Computed values

H interstitial in amorphous InGaZnO4 (cooling rate 270 K/ps), mean over samples | HSE06 hybrid DFT (remark: a learned potential made the glass; not checked against measurements; the RPA puts such levels lower in energy; some of its traps are shallow in r2SCAN, and may ionise in a larger cell) | EC − ε(+1/-1) with each charge state at its lowest-energy site: -0.43 eV